First-principles data

When an interstitial Pt atom in monoclinic Al7 B1 N8 (space group Cm) (atomically ordered alloy) is calculated with r2SCAN with HSE06 band edges (remark: a lower state may be missing; such peaks were too low in GaN), the PL peak position for radiative electron capture by the +1 charge state is 2.79 eV.
We ran r2SCAN+rVV10 with HSE06 band edges on a Nb atom occupying an Al lattice site in tetragonal Al2 As1 Sb1 (space group P4̄m2) (atomically ordered alloy) (remark: such peaks were too low in GaN) and found that its PL peak position for radiative electron capture by the +1 charge state is 0.79 eV.